According to PET-OMAD-S (machine-learned potential), Cd1 Pb5 Se6 [C2/m, No. 12] has a transverse speed of sound in a polycrystal of 1.597 km/s and an elastic Debye temperature of 176.6 K. According to HSE06 hybrid DFT, Cu1 Ru2 W1 [Pmmm, No. 47] has a transverse speed of sound in a polycrystal of 3.039 km/s and an elastic Debye temperature of 423.3 K.